Simulation summary

crystal & symmetry & case & method & result \\
\hline
MnP-type PdSi (010) surface & - & slab: large & learned potential, on a structure that it relaxed and DFT didn't & O adsorption energy from a machine-learned potential (geometry optimized with that potential, not DFT) -0.99 eV \\
Sc$_{3}$ZrBN$_{3}$ (100) surface & Pm$\bar{3}$m, No. 221 & - & RPBE & CO adsorption energy using the revised PBE functional of Hammer, Hansen and Nørskov -2.804 eV \\
TiTaNi$_{6}$ & P$\bar{6}$m2, No. 187 & - & r2SCAN meta-GGA & shear elastic modulus 97 GPa; Young's modulus 256 GPa \\
LaY$_{7}$Ta$_{24}$N$_{48}$ & Cm, No. 8 & - & r2SCANh & E$_{f}$ -1.38 eV atom⁻¹ \\